CaFeO₂I in C2/m was studied in r2SCAN+U, where its valence band DOS mass equals 3.9 mₑ, its N_v at room temperature equals 1.9e+20 cm⁻³ and its separation of the two highest valence bands in the VBM spin channel equals 0.07 eV.